First-principles data

We ran MACE-MPA-0 (machine-learned potential) on Fe1 Ni5 in Cmmm and found that its lowest zone-center optical phonon frequency (negative if imaginary) is 162.5 1/cm.
We ran PET-OMat-S (machine-learned potential) on the (010) surface of W3Ag in Immm (4.4 Å film) and found that its surface formation energy is 2.02 J/m2.
When ordered CuGa0.75Al0.25Se2 in P1 is calculated with HSE06, the computed max. energy gap near E_F is 1.571 eV and the computed occupied-unoccupied gap is 1.571 eV.
When SrRhBi in P21/m is calculated with SG4, the computed E_g is 0.00 eV.
When a neutral Ga-site vacancy (V_Ga) (site 4 of 4) in ordered In0.25Ga0.5Al0.25Se in P3m1 (supercell of 48 atoms) is calculated with PBEsol+D3, the computed max. energy gap near E_F is 0.541 eV and the computed occupied-unoccupied gap is 0.000 eV.
We ran r2SCAN+SOC on Ca3Pt4Si2 in C2/m and found that its formation energy is -0.98 eV/atom.
We ran r²SCAN on the Ba2 Hf1 O4 (001) surface in I4/mmm (20.0 Å thick) and found that its surface formation energy is 0.59 J/m2.
We ran r²SCAN on V8Mo4Cr in C2/m and found that its N(E) within ~0.4 eV of E_F is 1.032 states/eV per atom.
We ran SevenNet-0 (machine-learned potential) on the Au2 N1 Sr4 (100) surface in I4/mmm (7.6 Å thick) and found that its surface formation energy is 0.30 J/m2.
We ran HSE06 on neutral Hg on the Te site (Hg_Te) (next to 3 Cd and 1 Hg) in ordered Cd0.8Hg0.2S0.6Te0.4 in Cm (supercell of 30 atoms) and found that its mean radial displacement of the defect's first coordination shell (positive outward) is -0.026 angstrom and its displacement d_max of the most displaced host atom is 1.605 angstrom.
We ran PBEsol on the Ca1 Sc1 Se2 (110) surface in P4/mmm (8.4 Å thick) and found that its N(E) within ~0.2 eV of E_F is 0.341 states/eV per atom.
We ran r2SCAN+rVV10 on Fe1 Mo1 V2 in P4/mmm and found that its N(E) within ~0.4 eV of E_F is 0.701 states/eV per atom.